Simulation summary

PBEsol predicts that GaAlSe3 in Cm, No. 8 has a calculated bandgap energy of 0.7 eV.

HSE06@PBE predicts that LuBiAl2O6 in P4/mmm, No. 123 (at 7.5 GPa) has a calculated bandgap energy of 4.5 eV.

HSE06@PBE predicts that TaNbO5 in Pmn21, No. 31 (under biaxial strain of +3% in the (001) plane, other dimensions fixed) has a calculated bandgap energy of 4.1 eV.

HSE06@PBE gives BeZnSeTe in P3m1, No. 156 a calculated bandgap energy of 2.1 eV.

HSE06@PBE predicts that ordered MgSn0.5Si0.5N2 in I-4, No. 82 (under biaxial strain of -1% in the (001) plane) has a calculated bandgap energy of 3.4 eV.

PBEsol gives Ti6BSi2 in P-62m (+0.8% biaxial strain in the (0001) plane) a calculated bandgap energy of 0.0 eV.

HSE06@PBE gives rutile HfO2 in P42/mnm, No. 136 (under biaxial strain of +1.2% in the (001) plane) a calculated bandgap energy of 5.7 eV. Experimentally, unstrained HfO2 (phase not stated) has a band gap of 5.8 eV (approximate value).

WC gives WTiSi2 in Pmm2, No. 25 (under biaxial strain of +1% in the (001) plane) a calculated bandgap energy of 0.0 eV.

LDA gives TiSiC2 in P63mc (-1.5% biaxial strain in the (0001) plane) a calculated bandgap energy of 0.8 eV.

GW (G0W0@PBEsol) gives B3 BeSe (-1% [110] uniaxial strain) a calculated bandgap energy of 3.5 eV. In experiments on unstrained BeSe (adamantine, F-43m), the band gap is 4.3 eV (300 K).

PBE0@PBE gives ordered InAl0.5Ga0.5O3 in R3, No. 146 a calculated bandgap energy of 4.2 eV.

PBE gives ordered In0.5Al0.5P0.5Sb0.5 in P3m1, No. 156 (under biaxial strain of -2% in the (11-20) plane) a calculated bandgap energy of 0.0 eV.